Simulation summary

When an O atom (neighbours Ga at 1.89 Å (which has 3 O), Zn at 2.03 Å (4 O), Ga at 2.10 Å (5 O), In at 2.28 Å (6 O); 2.68 Å from the defect) at an O vacancy (charge +1; the missing O was bonded to 1 In, 1 Ga and 2 Zn; nearest metals Ga at 1.7 Å, In at 2.4 Å, Zn at 2.4 Å, Zn at 2.9 Å and Zn at 3.4 Å) in amorphous InGaZnO4 (cooled at 270 K/ps) is calculated with r²SCAN (remark: not checked against measurements; a learned potential made the glass; the structure isn't a minimum in HSE06; this form is never the stable one in HSE06), the ¹⁷O isotropic hyperfine coupling constant is -44.2 MHz, the principal ¹⁷O HFCC (smallest in magnitude) is -34.6 MHz, the ¹⁷O hyperfine coupling Ayy (intermediate-magnitude principal value) is -34.9 MHz and the principal ¹⁷O hyperfine coupling constant of largest magnitude is -63.2 MHz.